Simulation summary

Sr2Ag2Ga in C2/c, (100) surface, 15.0 Å film / HSE / vacuum work function 2.3 eV
SrPdZnGa₂ in I-4m2, tetragonal, (100) slab, 8.7 Å thick film / HISS / vacuum work function 3.6 eV